With GW (G₀W₀@r2SCAN), we obtain for TlVBr6 (space group F-43m) a calculated direct band gap of 1.710 eV and a median ħω of optical transitions of 4.126 eV.

Calculations on Ag4Zn2TiGeS8 (space group C2) (with the lattice vectors of Ag4Zn2TiGeSe8) with r²SCAN yield a calculated direct band gap of 1.640 eV.

Calculations on Sr2AlBiO6 (space group I4/m) with B3PW91 yield a calculated direct band gap of 2.683 eV.

With HSE, we obtain for ZnIn2GeO6 (space group R3) a calculated direct band gap of 3.361 eV.

Calculations on CaNaAuGeS4 (space group C2) (with the lattice vectors of CaAgAuGeS4) with HSE yield a calculated direct band gap of 2.276 eV.

Calculations on GeSe2 (space group P3121) with HSE yield a calculated direct band gap of 2.192 eV and a directional harmonic mean hole mass ⟨1/m_h*⟩⁻¹ of 0.821 m0. In experiments on GeSe2 (P21/c), the band gap is 2.5 eV (crystalline).

With HSE, we obtain for BeMg3S2Se2 (space group R3m) a calculated direct band gap of 3.552 eV and a directional harmonic mean hole mass ⟨1/m_h*⟩⁻¹ of 0.604 m0.

Calculations on CsInBiH (space group P3m1) (+2% biaxial (0001) strain at constant perpendicular cell length) with sX-LDA (remark: doubtful: the gap is so narrow that the bands may be crossed or inverted) yield a calculated direct band gap of 0.019 eV.

With r²SCAN, we obtain for Sc2O3 (space group Pbca) (+3.6% equibiaxial strain in (100)) a calculated direct band gap of 4.422 eV. When unstrained Sc2O3 (Ia-3) is measured, the band gap is 6.0 eV (approximate).

Calculations on MgSc2GeN4 (space group I-42m) (-1% uniaxial strain along [100]) with GGA-PBEsol yield a calculated direct band gap of 3.038 eV.

With PBEsol+D3, we obtain for SeO2 (space group P21) (remark: doubtful: it relaxed to a cell whose proportions differ from the given one's by over 8%) a calculated direct band gap of 2.231 eV.

Calculations on Cs2PbTe2 (space group Ibam) with PBEsol+D3(BJ) yield a calculated direct band gap of 1.652 eV.